amorphous Al2O3 on an amorphous InGaZnO4 substrate, added N atom (bonded to 1 Ga at 1.78 Å, 2 Al at 1.83 to 1.95 Å and 1 In at 2.34 Å; 0.2 Å into the amorphous Al2O3 from the interface) at an O vacancy with 2 N in place of 2 O beside it (charge 0; 0.6 Å into the amorphous InGaZnO4 from the interface) in a stack by DFT-HSE06 (remark: one small model of the interface; includes a wider rearrangement of the stack) => ground-state intrinsic atomic orbital (IAO) charge on the nitrogen atom -1.00 e
Si3N4 on the polar faces of GaN, N atom (bonded to 1 H at 1.02 Å and 3 Ga at 1.92 to 1.95 Å; 3.2 Å from the defect's centre; 1.0 Å into the GaN from the interface at the N face (000-1) of GaN) at a Si dangling bond (backed by three N) with added OH (charge 0; 1.4 Å into the amorphous Si3N4 from the interface at the N face (000-1) of GaN) in a stack by DFT-HSE06 (remark: one small model of the interface) => ground-state intrinsic atomic orbital (IAO) charge on the nitrogen atom -0.84 e
Al0.25Ga0.75N capped with Si3N4 on its polar surfaces, N atom (bonded to 1 N at 1.64 Å, 2 Si at 1.77 to 1.82 Å and 1 Ga at 2.06 Å; 2.7 Å from the defect's centre; 1.4 Å into the amorphous Si3N4 from the interface at the metal face (0001) of Al0.25Ga0.75N) at an N dangling bond (backed by two Si and one Ga) (charge +1; 1.3 Å into the amorphous Si3N4 from the interface at the metal face (0001) of Al0.25Ga0.75N) in a stack by DFT-HSE06 (remark: one small model of the interface; includes a wider rearrangement of the stack) => ground-state intrinsic atomic orbital (IAO) charge on the nitrogen atom -0.71 e
Si3N4 capped with SiO2, N atom (bonded to 3 Si at 1.73 to 1.85 Å; 2.6 Å from the defect's centre; 1.1 Å into the amorphous Si3N4 from the interface) at an O vacancy (charge 0; 0.4 Å into the amorphous SiO2 from the interface) in a stack by DFT-HSE06 (remark: one small model of the interface) => ground-state intrinsic atomic orbital (IAO) charge on the nitrogen atom -1.06 e
nitrided SiO2 layer on (11-20)-oriented 4H-SiC, N atom (bonded to 3 Si at 1.73 to 1.75 Å; 4.4 Å from the defect's centre; 1.0 Å into the 4H-SiC from the interface) at interstitial H (charge -1; 2.4 Å into the amorphous SiO2 from the interface) in a stack by DFT-HSE06 (remark: one small model of the interface) => ground-state intrinsic atomic orbital (IAO) charge on the nitrogen atom -1.09 e